Computed values

1. a-Si₃N₄ with an areal density of 4.3 per nm² for NH₂ and 4.3 per nm² for NH, reaction W(CO)6 → W(CO)5* + CO, 1.16 nm² periodic slab model: rev-vdW-DF2//r2SCAN+rVV10 (remark: not checked against measurements; its edge-sharing tetrahedra may be unusually reactive; one patch of a glass that a learned potential made; the slab has a lower form) reaction energy (from the separated reactants to the adsorbed products) -0.18 eV, reaction energy (from the separated reactants to the separated products) 0.12 eV, desorption energy of the gaseous product 0.30 eV
2. I-transfer step from adsorbed BHI to the Mo(321) surface, BHI* → BH* + I*: RPBE//rev-vdW-DF2 (remark: not checked against measurements) reaction energy (each species adsorbed separately) -1.67 eV
3. elementary step cyclo[CH₂CH₂CH₂CH₂CHCH]* → cyclo[CH₂CH₂CH₂CHCHCH]* + H* on the Ru(0001) surface: RPBE//rev-vdW-DF2 (remark: not checked against measurements) reaction energy (each species adsorbed separately) -0.47 eV
4. reaction of adsorbed NiCl₂ with adsorbed Al to form adsorbed AlCl and adsorbed NiCl on Al/Ni-terminated NiAl(110): optB88-vdW//rev-vdW-DF2 (remark: this method puts whole depositions too far uphill) reaction energy (each species adsorbed separately) -0.95 eV
5. pristine (100) surface of TiN, reaction [C4H4N]* + Ru(EtCp)2 → EtCp* + [C4H4N]Ru(EtCp)* (Ru(EtCp)2 = bis(ethylcyclopentadienyl)ruthenium) at a full inhibitor layer of pyrrole (bound by pyrrole → C4H4N* + ½ H2; 3.9 per nm²), 1.78 nm² periodic slab model: r2SCAN+rVV10 (remark: not checked against measurements) reaction energy (from the separated reactants to the adsorbed products) 1.60 eV
6. amorphous HfO2 with 6.7 OH per nm², reaction O-H* + HfCp(OMe)3 → O-Hf(C5H5)(OMe)2* + MeOH (HfCp(OMe)3 = (cyclopentadienyl)trimethoxohafnium), 1.19 nm² cell: rev-vdW-DF2//r2SCAN+rVV10 (remark: not checked against measurements; includes a surface proton's move; one patch of a glass that a learned potential made) reaction energy (from the separated reactants to the adsorbed products) -1.52 eV, reaction energy (from the separated reactants to the separated products) -1.11 eV, desorption energy of the gaseous product 0.41 eV
7. CHCHCHCHCHO + O → CHCHCHCHCO + OH reaction with all species adsorbed on Co(0001): RPBE//rev-vdW-DF2 (remark: not checked against measurements) reaction energy (each species adsorbed separately) 0.09 eV
8. amorphous SiO2 with 4.1 Si-CH3 per nm², etch step (*O)3Si(CH3) + HCl(g) → (*O)3SiCl + CH4(g) (HCl replacing CH3), at the Si that starts bonded to O at 1.62, O at 1.64, O at 1.67 and C at 1.85 Å, whose 1.85 Å bond breaks, 1.45 nm² cell: HSE06-D3(BJ)//r2SCAN+rVV10 (remark: not checked against measurements; may include the release of crowding strain; one patch of a glass that a learned potential made; one site of one small amorphous model) reaction energy (from the separated reactants to the separated products) -1.02 eV, reaction energy (from the separated reactants to the adsorbed products, before desorption) -1.26 eV, desorption energy of the gaseous product 0.25 eV
9. elementary step cyclo-C5* → CCCCC* on the Rh(111) surface, ring-C5: a ring of bare carbon atoms: RPBE//rev-vdW-DF2 (remark: not checked against measurements) reaction energy (each species adsorbed separately) -1.62 eV
10. hydrogen-covered silicon (001)-2×1 surface with its in-plane lattice parameter changed by −3.0%, reaction H* + H* → H2(g) (recombinative desorption) at neighbouring atoms of two dimers in one row (Si-H and Si-H), 2.22 nm² simulation cell: RPBE//r2SCAN+rVV10 (remark: not checked against measurements) reaction energy (to the separated products) 2.13 eV, reaction energy (to the adsorbed products, before desorption) 2.15 eV, desorption energy of the gaseous product -0.02 eV
11. a-Al₂O₃ (7.2 OH/nm²), reaction O-[C4H12NSi]* + MoF6 → O-MoF5* + [C4H12NSi]F at a full inhibitor layer of bis(dimethylamino)dimethylsilane (bound by SiMe2(NMe2)2 + H* → SiC4H12N* + C2H7N; 1.8 per nm²), less one molecule per cell,, 1.11 nm² periodic slab model: r2SCAN+rVV10 (remark: not checked against measurements; one patch of a glass that a learned potential made; other bonds change too; the slab has a lower form) reaction energy (from the separated reactants to the adsorbed products) -1.49 eV, reaction energy (from the separated reactants to the separated products) -0.65 eV
12. elementary step cyclo[CH₂CH₂CH₂CH₂CH]* → cyclo[CH₂CH₂CH₂CHCH]* + H* on the Al/Co-terminated CoAl(110) surface: r2SCAN+rVV10//rev-vdW-DF2 (remark: not checked against measurements; the slab's lower magnetic state isn't used) reaction energy (each species adsorbed separately) -0.93 eV
13. cyclo[C(O)CH₂CHCHCHCHCH₂CH]* + O* → cyclo[C(O)CH₂CHCHCHCHCHCH]* + OH* on Cu(111): RPBE//rev-vdW-DF2 (remark: not checked against measurements) reaction energy (each species adsorbed separately) -0.41 eV
14. bare W(110), reaction PhCOOH → C7H5O2* + H* (by C-H scission; PhCOOH = benzoic acid), 1.13 nm² cell: RPBE//r2SCAN+rVV10 (remark: not checked against measurements) reaction energy (from the separated reactants to the adsorbed products) -1.51 eV
15. CH₃F* → CH₃* + F* on the Si-terminated tetragonal MoSi₂(112) surface: optB88-vdW//rev-vdW-DF2 (remark: not checked against measurements) reaction energy (each species adsorbed separately) -3.02 eV
16. the reaction Co(Me-amd)* → Co(CH3NC(CH2)NCH3)* + H* on Si-terminated CoSi2(111), Me-amd: N,N'-dimethylacetamidinate: RPBE//rev-vdW-DF2 (remark: this method puts whole depositions too far uphill) reaction energy (each species adsorbed separately) 1.45 eV